Calculated properties

Rb₂CeBr₂Cl₄ (#139) | r²SCAN+rVV10 shifted to the HSE06 gap | onset of direct absorption at 1 per μm: 3.14 eV | computed onset above band gap: 0.23 eV | onset of direct absorption at 10 per μm: 3.44 eV | direct absorption at 589 nm: 0.00 per μm | efficiency of an ideal solar cell 0.5 μm thick by direct absorption: 2.9 %
Sr₈Sb₅I (#82) | HSE06 | computed least direct gap: 1.81 eV | computed band gap with spin-orbit coupling: 1.62 eV | computed least direct gap with spin-orbit coupling: 1.62 eV
Bi4TaO8Cl (P4/mmm) | r2SCAN | nearest neighbours (Ta–O): 1.94 Å | nearest neighbours (Bi–O): 2.21 Å | nearest neighbours (Bi–Cl): 3.39 Å
C₂₁H₁₄BrClN₂ (#2) | HSE06 | computed least direct gap: 4.09 eV | computed band gap with spin-orbit coupling: 4.02 eV